Q: What does r2SCAN+rVV10 shifted to the HSE06 gap give for monoclinic C14H11CsO4 (space group C2/c)?
A: The direct optical absorption onset E_onset at 1 μm⁻¹ is 4.87 eV, the calculated absorption onset energy minus bandgap is 0.10 eV, the direct optical absorption onset E_onset at 10 μm⁻¹ is 4.95 eV, the direct-transition absorption coefficient α(589 nm) is 0.00 per μm and the ideal PCE at 0.5 μm absorber thickness (direct transitions only) is 0.0 %.